Calculated properties

| formula | symmetry | case | method | remark | result |
|---|---|---|---|---|---|
| CN$_{4}$Si$_{2}$ | Aea2 | +2.4% uniaxial strain along [100] | GFN1-xTB (tight binding) | - | strain energy 3.097 meV atom⁻¹; uniaxial tensile stress (negative in compression) 2.925 GPa |
| antiperovskite Ca3SnO | Pm-3m | -3% uniaxial strain along [111] | r2SCAN meta-GGA | - | strain energy 8.418 meV atom⁻¹; uniaxial tensile stress (negative in compression) -4.072 GPa |
| HgPbSe2 | P-4m2 | +2% biaxial strain in the (110) plane | mBEEF | - | strain energy 1.988 meV atom⁻¹; mean in-plane stress σ$_{∥}$ (positive = tensile) 0.475 GPa |
| magnesium cyanamide (MgCN$_{2}$) | R$\bar{3}$m | -2.4% uniaxial strain along [11-20] | DFT (PBEsol) | - | strain energy 2.646 meV atom⁻¹; uniaxial tensile stress (negative in compression) -3.155 GPa |
| BGa$_{3}$P$_{4}$ | R3m | +2% uniaxial strain along [0001] | DFT (PBEsol) | - | strain energy 4.417 meV atom⁻¹; uniaxial tensile stress (negative in compression) 3.941 GPa |
| tellurium dioxide (TeO$_{2}$) | Fdd2 | +1% biaxial strain in the (001) plane | DFT (PBEsol) | - | strain energy 1.062 meV atom⁻¹; mean in-plane stress σ$_{∥}$ (positive = tensile) 1.083 GPa |
| Ba$_{2}$CuO$_{3}$ | Immm | +1% uniaxial strain along [001], other dimensions held | PET-MAD-S 1.6 (machine-learned potential) | - | strain energy 0.803 meV atom⁻¹; uniaxial tensile stress (negative in compression) 1.470 GPa |
| α′-Ag3In | Pm-3m | +0.5% uniaxial strain along [111] | r2SCAN meta-GGA | doubtful: the k-mesh, or the interpolation on it, may be too coarse | strain energy -0.027 meV atom⁻¹; uniaxial tensile stress (negative in compression) 0.110 GPa |
| In3Al4P7 | R3m | +3.6% uniaxial strain along [1-100], other dimensions held | r2SCAN meta-GGA | - | strain energy 12.66 meV atom⁻¹; uniaxial tensile stress (negative in compression) 4.852 GPa |
| AuCuF$_{6}$ | R$\bar{3}$ | +3% shear strain between [0001] and [11-20] | PET-MAD-S 1.6 (machine-learned potential) | - | strain energy 1.186 meV atom⁻¹; σ$_{shear}$ 0.891 GPa |
| HfPtS4 | P-3m1 | +1% biaxial strain in the (0001) plane | r2SCAN+D3(BJ) | - | strain energy 2.590 meV atom⁻¹; mean in-plane stress σ$_{∥}$ (positive = tensile) 1.995 GPa |
| beryllium nitride (Be$_{3}$N$_{2}$) | P6$_{3}$/mmc | -1.2% biaxial strain in the (0001) plane | DFT (PBEsol) | - | strain energy 3.679 meV atom⁻¹; mean in-plane stress σ$_{∥}$ (positive = tensile) -7.440 GPa |
| InGaY2N4 | R3m | +2.4% uniaxial strain along [11-20] | DFT (PBEsol) | - | strain energy 3.182 meV atom⁻¹; uniaxial tensile stress (negative in compression) 2.633 GPa |
| BaNi$_{4}$Si$_{4}$Sr$_{3}$ | I4mm | +2.25% biaxial strain in the (100) plane | HSEsol | doubtful | strain energy 5.144 meV atom⁻¹ |
| PbTiO3 | P21/m | +1.5% biaxial strain in the (100) plane | DFT (PBEsol) | - | strain energy 1.578 meV atom⁻¹; mean in-plane stress σ$_{∥}$ (positive = tensile) 1.126 GPa |
| TiO2-II | Pbcn | +2.4% uniaxial strain along [010], other dimensions held | GFN1-xTB (tight binding) | - | strain energy 3.426 meV atom⁻¹; uniaxial tensile stress (negative in compression) 4.882 GPa |
| sodium metaborate (NaBO$_{2}$) | Cmc2$_{1}$ | -1.5% uniaxial strain along [010] | DFT-LDA | doubtful: it relaxed to a cell whose proportions differ from the given one's by over 8% | strain energy 0.446 meV atom⁻¹; uniaxial tensile stress (negative in compression) -0.712 GPa |
| Al$_{2}$In$_{4}$PSb$_{5}$ | P3m1 | +3% biaxial strain in the (0001) plane, other dimensions held | DFT (PBEsol) | - | strain energy 18.57 meV atom⁻¹; mean in-plane stress σ$_{∥}$ (positive = tensile) 2.979 GPa |
| HfS$_{4}$Sn | P$\bar{3}$m1 | +0.5% biaxial strain in the (0001) plane | PET-OMAD-S+D3(BJ) (machine-learned potential) | - | strain energy 0.501 meV atom⁻¹; mean in-plane stress σ$_{∥}$ (positive = tensile) 0.776 GPa |
| Lu3CuO6 | P-1 | +3% uniaxial strain along [100] | r2SCAN meta-GGA | - | strain energy 5.726 meV atom⁻¹; uniaxial tensile stress (negative in compression) 4.913 GPa |
| MgCdZnO3 | P3m1 | -1% biaxial strain in the (0001) plane | r2SCAN meta-GGA | - | strain energy 1.710 meV atom⁻¹; mean in-plane stress σ$_{∥}$ (positive = tensile) -1.984 GPa |
| ordered Zr$_{1.5}$Ti$_{1.5}$Te$_{2}$ | Amm2 | +2% uniaxial strain along [100], other dimensions held | DFT-LDA | - | strain energy 4.942 meV atom⁻¹; uniaxial tensile stress (negative in compression) 3.439 GPa |
| MgPb2SnS4 | P2/m | +1.2% uniaxial strain along [100] | SCAN | - | strain energy 0.669 meV atom⁻¹; uniaxial tensile stress (negative in compression) 0.778 GPa |
| Ag2CdSnSe4 | I-42m | +3% biaxial strain in the (110) plane | r2SCAN meta-GGA | - | strain energy 11.43 meV atom⁻¹; mean in-plane stress σ$_{∥}$ (positive = tensile) 2.182 GPa |
| BAl2N3 | Cc | +2% biaxial strain in the (100) plane | PET-MAD-S 1.6 (machine-learned potential) | - | strain energy 11.98 meV atom⁻¹; mean in-plane stress σ$_{∥}$ (positive = tensile) 10.54 GPa |
| Ge$_{2}$Si$_{3}$Sn | I$\bar{4}$m2 | -3.6% uniaxial strain along [001], other dimensions held | r2SCAN meta-GGA | - | strain energy 12.93 meV atom⁻¹; uniaxial tensile stress (negative in compression) -4.909 GPa |
| A15 GeV$_{3}$ | - | +2.4% uniaxial strain along [110] | SevenNet-0 (machine-learned potential) | - | strain energy 3.268 meV atom⁻¹; uniaxial tensile stress (negative in compression) 3.263 GPa |
| weberite-type La$_{3}$O$_{7}$Ta | - | -1% uniaxial strain along [100] | PET-OMat-S (machine-learned potential) | - | strain energy 0.791 meV atom⁻¹; uniaxial tensile stress (negative in compression) -1.655 GPa |
| CdMgSTe | R3m | +2% biaxial strain in the (0001) plane | r2SCAN meta-GGA | - | strain energy 5.632 meV atom⁻¹; mean in-plane stress σ$_{∥}$ (positive = tensile) 1.631 GPa |
| Cd2Si2PSbAs2 | C2 | -1% uniaxial strain along [010] | DFT-LDA | - | strain energy 0.484 meV atom⁻¹; uniaxial tensile stress (negative in compression) -0.641 GPa |
| rocksaline MgMoN$_{2}$ | - | -4.5% biaxial strain in the (10-10) plane | DFT (PBEsol) | - | strain energy 79.58 meV atom⁻¹; mean in-plane stress σ$_{∥}$ (positive = tensile) -31.43 GPa |
| CHf$_{2}$N$_{4}$ | P$\bar{3}$m1 | +2% uniaxial strain along [0001] | r2SCAN meta-GGA | - | strain energy 4.171 meV atom⁻¹; uniaxial tensile stress (negative in compression) 5.675 GPa |